First-principles data

r²SCAN with HSE06 band edges gives a Lu₃Si₅/Cd₂SeTe(001) stack (remark: this method failed a lab check: a barrier's change between two contacts on one III–V crystal; this method failed a lab check: a barrier's change between two nitrides or other such compounds on Si or Ge) an n-SBH of -0.41 eV and a p-SBH of 1.51 eV. r²SCAN+rVV10 with HSE06 band edges gives P6₃/m Si₃N₄(101̄0) covered by P6̄2m TaN(101̄0) (remark: this method failed a lab check: a barrier's change between two metals on one substrate) an n-SBH of 2.77 eV and a p-SBH of 3.02 eV. r²SCAN with HSE06 band edges gives a Zr₃Si₂/Si(001) stack, with O segregated at the interface (remark: this method failed its lab check) an n-SBH of 0.18 eV and a p-SBH of 0.93 eV. r²SCAN with HSE06 band edges gives an YPd₃/InAlAs₂(001) stack (remark: this method failed its lab check) an n-SBH of 0.54 eV and a p-SBH of 0.82 eV.